Computed values

Formula	Symmetry	System	Theory	Result
CaFe2Al3	Cmcm	neutral Al-on-Fe antisite, 24-atom cell, from the pure elements	PBEsol	ΔE$_{f}$ 0.17 eV
Cu2ZnSnSe4	I-42m	Sb substituting for Sn, 1 in 4	LAK	theoretical energy gap between occupied and unoccupied states 0.000 eV